Formula; Space group; Method; Shear elastic modulus [GPa]; Tensile modulus [GPa]
tetragonal GaZn2AgTe4; I-42m; DFT-r2SCAN; 21; 56
rhombohedral BeSiTe2; R3m; r²SCAN+rVV10; 19; 49
rhombohedral TaNi3Li3O7; R3; r²SCAN+U; 88; 220
monoclinic Ga2Co2GeO8; C2/m; r²SCAN+U; 96; 243
orthorhombic VCu3O6; Cmc21; r²SCAN+U; 32; 82
orthorhombic Be3ZnTe4; I212121; DFT-r2SCAN; 37; 91
rhombohedral Ge13Te10S3; R3; r²SCAN+rVV10; 25; 61
cubic LiSbSe2; Fd-3m; r²SCAN+rVV10; 28; 69
monoclinic CaO2; C2/c; r²SCAN+rVV10; 56; 144
monoclinic Ni17O24; P2/m; r²SCAN+U; 71; 179
Lu3Sc4MgIr8; Pmmm; DFT-r2SCAN; 81; 209
rhombohedral CrCoBi2O6; R3; r²SCAN+U; 78; 198
tetragonal AuLa5Te4; I4/mmm; DFT-r2SCAN; 24; 63
Cu3S4; Fd-3m; DFT-r2SCAN; 20; 57
monoclinic VCa2O4; P21/c; r²SCAN+U; 35; 93
Be7SnTe8; P3m1; DFT-PBEsol; 36; 88
triclinic TiIn2S5; P-1; r²SCAN+rVV10; 23; 62
tetragonal Cu2TlCsO2; P-4; r²SCAN+U; 7; 19
hexagonal AuSr2Si3; P6/mmm; DFT-r2SCAN; 52; 125
tetragonal Au9PdMgSc4; I4; DFT-r2SCAN; 44; 118
Na2SbAsSe4; P1; r²SCAN+rVV10; 11; 27
orthorhombic Mo3Ta3N4; Amm2; DFT-PBEsol; 186; 471
trigonal Pt3B8S14; P-3; r²SCAN+rVV10; 26; 67
Zn3Mn5O8; P1; r²SCAN+U; 30; 84
tetragonal HgOs5Hf6; P4/mmm; DFT-PBEsol; 98; 253
monoclinic SnCs5As2P; P21/c; r²SCAN+rVV10; 7; 19
MgGa2Te2; I41/amd; r²SCAN+rVV10; 18; 48
tetragonal Ca4SbBr5; I41/amd; r²SCAN+rVV10; 13; 35
orthorhombic GaZn2SbSe2; Imm2; DFT-r2SCAN; 31; 78
rhombohedral Sn4CaTe5; R-3m; r²SCAN+rVV10; 29; 72
monoclinic IrPt2TeSe5; Pm; DFT-r2SCAN; 28; 73
CdSiTe3; P-31m; r²SCAN+D4; 9; 23